First-principles data

With DFT-r2SCAN, we obtain for amorphous Fe62B24Co7Hf7 (remark: a learned potential made the glass) a harmonic heat capacity (500 K) of 0.432 J/(g K) and a harmonic heat capacity (600 K) of 0.440 J/(g K).
Calculations on amorphous iron-cobalt-boron (72 at.% Fe, 18 at.% Co and 10 at.% B) with DFT-r2SCAN (remark: a learned potential made the glass) yield a harmonic heat capacity (500 K) of 0.460 J/(g K) and a harmonic heat capacity (600 K) of 0.466 J/(g K).